Simulation summary

| Formula | Space group | Functional | Remark | Transverse speed of sound in a polycrystal [km/s] | Elastic Debye temperature [K] |
|---|---|---|---|---|---|
| orthorhombic Co4Mg2As3P | Amm2 | r²SCAN | doubtful | 2.586 | 355.6 |
| hexagonal PbRhSc3Y3Si | P-6 | PET-OMAD-S (machine-learned potential) | - | 2.494 | 290.1 |
| orthorhombic CuBSTe | I2_12_12_1 | HSE03+SOC | - | 2.837 | 360.4 |
| monoclinic Au4Cd4Ti3Zr5 | Pm | PET-OMat-S (machine-learned potential) | - | 2.011 | 247.0 |
| orthorhombic CaSr3Ba2 | Amm2 | HISS | - | 1.381 | 117.4 |
| tetragonal Co2RuGeSi2 | P4mm | GGA-PBEsol | - | 2.461 | 366.1 |
| monoclinic Ga2AlInP3As | Pm | GFN1-xTB (tight binding) | - | 2.807 | 328.2 |
| monoclinic Hg4CdSe2S3 | C2 | Stillinger-Weber (force field) | - | 1.817 | 204.0 |
| monoclinic Hg3Pb3SeTe4S | Cm | PET-OMAD-S (machine-learned potential) | - | 0.962 | 101.0 |
| orthorhombic Fe2NbZrP2 | Pmn2_1 | r²SCAN | - | 4.312 | 603.6 |
| MnFeCo5 | P2/m | MEAM (force field) | - | 2.934 | 436.1 |
| tetragonal Ag5CuAu2 | I4/mmm | MACE-MPA-0 (machine-learned potential) | - | 1.558 | 202.0 |
| monoclinic Ni6Pt6CoFe | Cm | EAM (force field) | - | 1.948 | 280.4 |
| FeCo4NiPd2 | Cm | EAM (force field) | - | 2.393 | 347.2 |
| orthorhombic Y2Ba2Te3SeH2 | Fmmm | PET-OMAD-S (machine-learned potential) | - | 2.218 | 238.5 |
| monoclinic Bi2Au2AgK2Fr | C2/m | GGA-PBEsol | - | 1.190 | 123.7 |
| NbCoC2 | P4/mmm | r²SCAN | - | 4.537 | 699.2 |
| Mg2Al3GaO8 | R-3m | SevenNet-l3i5 (machine-learned potential) | - | 4.766 | 734.3 |
| triclinic Al3AgCu3 | P1 | PET-MAD-S 1.6 (machine-learned potential) | - | 2.075 | 290.6 |
| triclinic Fe4AsP3Se4 | P1 | MACE-MPA-0 (machine-learned potential) | - | 3.960 | 531.3 |
| monoclinic Al2Zn4AgCuSe8 | Cm | PET-OMat-S+D3(BJ) (machine-learned potential) | - | 2.066 | 243.4 |
| tetragonal Co3Fe4 | I4/mmm | GGA-PBEsol | - | 3.408 | 509.6 |
| orthorhombic Al6RhCo2Ru3 | Cmmm | r²SCAN | - | 4.086 | 579.5 |
| monoclinic Al3InAs3P | Pm | GGA-PBEsol | - | 3.052 | 353.6 |
| monoclinic Zn2CaCs2Se4 | C2/m | GGA-PBEsol | - | 1.883 | 203.2 |
| orthorhombic BiInSn4Ni6 | Amm2 | SevenNet-l3i5 (machine-learned potential) | - | 1.762 | 226.5 |
| monoclinic Sn2BaO3 | C2/c | GGA-PBEsol | - | 1.778 | 217.2 |
| monoclinic Sn3Si3N8 | Cc | MACE-MPA-0 (machine-learned potential) | - | 3.501 | 487.8 |
| monoclinic WMg4Te3O16 | C2 | PET-OMat-S+D3(BJ) (machine-learned potential) | - | 3.650 | 540.2 |
| LaBi2Sn3O6Br3 | Cm | MACE-MPA-0 (machine-learned potential) | - | 1.790 | 215.8 |
| tetragonal Pt3NiNb4Si8 | I-42m | PET-OMat-S (machine-learned potential) | - | 2.976 | 399.3 |
| orthorhombic Pt5CoW2 | Amm2 | MACE-MPA-0 (machine-learned potential) | - | 2.387 | 323.8 |